Simulation summary

Q: What does RPBE//rev-vdW-DF2 give for the reaction iPr-amd* → CH3CH(CH2)NC(CH3)NCH(CH3)CH3* + H* on Co(0001) (iPr-amd: N,N'-diisopropylacetamidinate)?
A: The activation barrier from the adsorbed reactant is 1.31 eV.

Q: What does r2SCAN-D4//ωB97X-D3(BJ) give for dissociative electron capture by gaseous SiClBrI2 to give SiBrI2⁻ and atomic chlorine (remark: not checked against measurements)?
A: The thermochemical threshold energy at 0 K is 1.20 eV.

Task: estimate the ωB97X-V result for the MoOCl4 + CH3OH → Mo(CH3O)(OH)Cl4 addition transition state in the gas phase (singlet path).
Answer: H-O distance (breaking bond) 1.32 Å, H-O Mayer bond order (breaking bond) 0.31, Mo-O distance (forming bond) 2.05 Å, Mo-O Mayer bond order (forming bond) 0.72, H-O distance (forming bond) 1.13 Å and H-O Mayer bond order (forming bond) 0.58

Task: estimate the B2GP-PLYP-D3(BJ)//ωB97X-D3(BJ) result for the dipolar dissociation (DD) channel e⁻ + SiHClBr2 → Br⁻ + [SiHClBr]⁺ + e⁻ (gas phase) (remark: not checked against measurements).
Answer: thermochemical threshold energy at 0 K 8.31 eV

Task: estimate the LAK on r2SCAN geometries result for an H atom (neighbours Zn at 1.75 Å (which has 4 O), Ga at 1.80 Å (4 O), In at 2.40 Å (4 O); nearest O at 2.52 and 2.55 Å) at an O vacancy holding one H (charge 0; as H on metal; the missing O was bonded to 2 In, 1 Ga and 1 Zn; nearest metals Zn at 1.9 Å, In at 1.9 Å, Zn at 2.7 Å, In at 2.7 Å and In at 3.5 Å) in amorphous In-Ga-Zn oxide (In:Ga:Zn = 4:1:1) (remark: a learned potential made the glass; it may ionize in a larger cell; this form is never the stable one in HSE06).
Answer: net s spin on the atom (in its PAW sphere) 0.008 electrons

Task: estimate the GGA-PBEsol result for fcc Ir Σ7 (321)[-111] symmetrical tilt boundary containing B (one solute atom per 0.83 nm²) (remark: only its sign in r2SCAN was checked against measurements).
Answer: Rice-Wang change in the work of separation per solute atom (negative if embrittling) (solute at its most stable site on either fracture surface) -0.01 eV

Task: estimate the LAK on r2SCAN geometries result for an O atom (neighbours Ga at 1.84 Å (which has 4 O), Ga at 1.88 Å (4 O), Zn at 1.96 Å (5 O); H at 2.25 Å; 2.25 Å from the defect) at interstitial H (charge 0; as H on metal; nearest metals Zn at 1.6 Å, In at 2.2 Å, Ga at 2.5 Å, Ga at 3.1 Å and Ga at 3.2 Å) in a-In–Ga–Zn–O with cation ratio In:Ga:Zn = 1:3:2 (remark: a learned potential made the glass; the structure isn't a minimum in HSE06; this form is never the stable one in HSE06).
Answer: isotropic ¹⁷O hyperfine coupling -15.1 MHz, principal ¹⁷O hyperfine value (smallest in size) 4.3 MHz, principal ¹⁷O hyperfine value (middle in size) 4.7 MHz and principal ¹⁷O hyperfine value (largest in size) -54.2 MHz

Q: What does ωB97X-D3(BJ) give for the gas-phase reaction Hf(CH3O)(MeCp)2(CH3) + cyclo[NHSiH2NHSiH2] → Hf(cyclo[NSiH2NHSiH2])(MeCp)2(CH3) + CH3OH (second reactant: a molecular model of a silazane ring of two Si; surface modeled: silicon nitride)?
A: The Hf-N distance (new bond in the first product) is 2.07 Å, the Hf-N Mayer bond order (new bond in the first product) is 0.97, the Hirshfeld charge on the Hf in the first product is 0.56 e, the H-O distance (new bond in the second product) is 0.96 Å and the H-O Mayer bond order (new bond in the second product) is 0.98.

Task: estimate the RPBE on rescaled rev-vdW-DF2 geometries result for one In-for-Si substitution 4.4 Å deep in tetragonal WSi2(112) with Si termination (remark: the same calculation in rev-vdW-DF2 missed its lab check on pure metals).
Answer: substitution energy (In taken from gaseous InH3 minus 3/2 H2, Si returned to solid Si) 0.81 eV

Task: estimate the HSE06-D3(BJ) on r2SCAN+rVV10 geometries result for one Ar atom on free-standing monolayer h-BN with a ten-atom hole (two fused rings) whose 8 rim atoms each carry one H (the relaxed defect's two sides differ, and one is called the upper) (remark: r2SCAN+rVV10 missed its lab check on the few such cases measured; partly strain, at r2SCAN+rVV10's lattice constant).
Answer: energy relative to the free gas (at the transition state for passing through) 0.355 eV and barrier to pass through the sheet from its physisorption well on the upper side 0.45 eV

Q: What does HSE give for a Ge dangling bond (backed by three Ge) with added F near the interface of nitrided GeO2 on Ge(001) (0.9 Å into the Ge from interface 1) (remark: one site in one model; the site was built around H, so may be tight; a lower structure may be missing; not checked against measurements)?
A: The passivation reaction energy (negative if exothermic) exchanging atoms with F2 molecules (Fermi level at mid-gap of Ge) is -3.14 eV and the passivation reaction energy (negative if exothermic) from HF, releasing 1/2 H2 (Fermi level at mid-gap of Ge) is -0.23 eV.

Task: estimate the r2SCAN with HSE06 band edges + a hydrogenic model with r2SCAN's band mass result for a Na interstitial defect in cubic perovskite STO (in the growth that favours it most, with chemical potentials relative to the elements of 0 eV for Na) (remark: a lower state may be missing; not checked against measurements).
Answer: formation energy with Fermi level at valence band top (charge 0) 3.27 eV